1. Al5InGa2Sb4As4 (P1): HSE enthalpy of formation -0.20 eV/atom
2. Ru2CuZn9 (P4/mmm), neutral Ru vacancy, 48-atom cell, from the pure elements: r2SCAN+SOC (remark: doubtful: it includes the strain energy of another functional's geometry) formation energy E_f 0.71 eV
3. tetragonal ScTiCu₄In₂ (#123), V(Sc)⁰ defect, 32-atom cell, from the pure elements: HSE (remark: doubtful: it includes the strain energy of another functional's geometry) formation energy E_f 2.40 eV
4. Cu2OCl2 (Fddd), P substituting for O, 1 in 6: r²SCAN near-Fermi-level density of states (DOS, window half-width ≈ 0.4 eV) 0.551 states/eV per atom
5. Nb10Mo (C2/m): r²SCAN mean atomic volume 17.8 Å3/atom
6. orthorhombic Hf₂NbAl (#63), Hfᵢ⁰ defect, 32-atom cell: r²SCAN near-Fermi-level density of states (DOS, window half-width ≈ 0.4 eV) 0.849 states/eV per atom
7. orthorhombic Ti₃CrN₄ (#47), W(Ti) defect (site 2 of 2), 1 in 12: HSE (remark: doubtful) total magnetization of the cell 10.04 μ_B
8. tetragonal Mo₃B₂ (#127), Cr(Mo) defect (12-fold site), 1 in 18: r²SCAN near-Fermi-level density of states (DOS, window half-width ≈ 0.4 eV) 0.504 states/eV per atom
9. tetragonal LaCoIn₅ (#123), Zr(La) defect, 1 in 4: r2SCAN+rVV10 near-Fermi-level density of states (DOS, window half-width ≈ 0.4 eV) 0.423 states/eV per atom
10. tetragonal Ru₂Al₃ (#139): r²SCAN near-Fermi-level density of states (DOS, window half-width ≈ 0.4 eV) 0.287 states/eV per atom
11. hexagonal MnFeCo₆Ni₆ (#174): SevenNet-0 (machine-learned potential) bulk modulus K 156 GPa
12. triclinic Ti₄Ir₃ (#2), V(Ti)⁰ defect (site 5 of 5), 28-atom cell: r²SCAN mean outward displacement of first-shell atoms from the defect site -0.023 Å, maximum atomic displacement in the host lattice 0.215 Å
13. tetragonal Sc₄IrBi₂ (#140), (100) slab, 11.0 Å film: SOGGA vacuum work function 3.77 eV
14. trigonal KCrS₂ (potassium chromium disulfide) (#164), (10-10) slab, 6.2 Å film: SCAN+rVV10 VBM depth below vacuum 4.69 eV
15. La7Bi3N2 (I4/mmm), neutral Bi-on-La antisite (site 1 of 3), 24-atom cell, from the pure elements: N12 (remark: doubtful: it includes the strain energy of another functional's geometry) formation energy E_f 0.12 eV
16. trigonal BaSrZn₂Sn₂ (#164), (11-20) slab, 6.9 Å film: optPBE-vdW near-Fermi-level density of states (DOS, window half-width ≈ 0.2 eV) 0.563 states/eV per atom
17. cubic ordered Hf₀.₅Zr₀.₅V₂ (#216), Zr(V)⁰ defect, 24-atom cell: r²SCAN mean outward displacement of first-shell atoms from the defect site 0.175 Å, maximum atomic displacement in the host lattice 0.193 Å
18. LaAuO3 (P21/m), (100) surface, 11.4 Å film: r2SCAN+rVV10 VBM depth below vacuum 4.38 eV
19. trigonal HgGaTeI (#156), freestanding sheet, 2 layers: r2SCAN+D3(BJ) harmonic average of the effective mass of holes over crystal directions 3.265 m_e
20. tetragonal Y₂AgSn (#123), Au(Ag) defect, 1 in 8: AM05 near-Fermi-level density of states (DOS, window half-width ≈ 0.4 eV) 0.808 states/eV per atom
21. anti-rutile dititanium nitride, (001) slab, 7.5 Å film: BLYP (remark: doubtful: it includes the strain energy of another functional's geometry) E_surf 2.38 J/m2
22. AgAlO2 (Pna21), Cd substituting for Ag, 1 in 8: GAM (remark: doubtful: it includes the strain energy of another functional's geometry) energy of substitution -0.37 eV
23. orthorhombic Zr₄InN₂ (#63), Cd(In) defect, 1 in 4: GGA-PBEsol (remark: doubtful: it relaxed to a cell whose proportions differ from the given one's by over 8%) near-Fermi-level density of states (DOS, window half-width ≈ 0.4 eV) 0.390 states/eV per atom
24. Ag4Al5 (P-1): r²SCAN mean atomic volume 16.4 Å3/atom